With PET-OMat-S+D3(BJ) (machine-learned potential), we obtain for InGa₇Se₇S [P3m1] (at 4.5 GPa) a volume per atom of 22 Å³/atom.

With revM06, we obtain for Cu₂ZnSiS₂Se₂ [Fmm2] (at 8 GPa) a computed E_g^dir of 4.028 eV.